1. bare GaAs(110), O atom (bonded to O, and to As of the surface) of intact adsorbed O3, coverage 0.74 per nm²: r2SCAN on r2SCAN+rVV10 geometries (remark: at best metastable, as a reacted form is lower; a bond of the surface opens) atoms-in-molecules (AIM) charge on O in the ground state -0.51 e
2. aqueous [Sn(C2H8N2)(C2H9N2)(OH)]²⁺, distorted seesaw, singlet, ligand bound by 3 amine N, protonated at amine N; ligand, in any protonation state: ethylenediamine: ωB97M-V/SMD//B3LYP-D4 with no outer waters IAO charge on Sn 0.99 e, sum of IAO partial charges over the atoms of the C₂H₈N₂ ligand 0.48 e, sum of IAO partial charges over the atoms of the C₂H₉N₂ ligand 1.07 e, q_IAO(OH ligand) -0.54 e, IAO partial charge of the most positively charged hydrogen atom 0.385 e